formula  space group  theory  result
TaI3Br  C2  r2SCAN+rVV10  calculated density 6.11 g/cm3; E_compound − E_competing phases 10 meV per atom; cohesive energy (E_coh) 3.50 eV per atom
K3HTeO5  P1  DFT-HSE06  calculated Eg 4.39 eV
V2FePt3  P2/c  DFT-r2SCAN  max. atomic moment 3.06 μB; spontaneous magnetization 0.00 T; spin polarization ratio at the Fermi energy (absolute value) 14 %
CaGdAlO4  C2/m  DFT-PBE  ferromagnetic stabilization energy relative to the lowest competing magnetic order -3 meV per magnetic atom
LaMn2PdO6  Immm  DFT-r2SCAN  net magnetic moment μ 0.00 Bohr magnetons per atom
Sr3MnNb2O9  P-3m1  r2SCAN+U  calculated density 5.39 g/cm3; E_compound − E_competing phases -13 meV per atom
Fe3Si2  Pnma  DFT-r2SCAN  ΔHf -0.16 eV per atom
BaSn2  P-3m1  DFT-r2SCAN  G-modulus 22 GPa; Young's modulus E 55 GPa
rock-salt europous oxide  -  DFT-r2SCAN  G-modulus 66 GPa; Young's modulus E 163 GPa
Tl2Cr3F9  P1  r2SCAN+U  atomic volume 15.0 A^3/atom
Ba2FeTaO6  Cmmm  r2SCAN+U  calculated density 7.49 g/cm3; E_compound − E_competing phases 10 meV per atom
YRhAl  Pnma  DFT-r2SCAN  net magnetic moment μ 0.00 Bohr magnetons per atom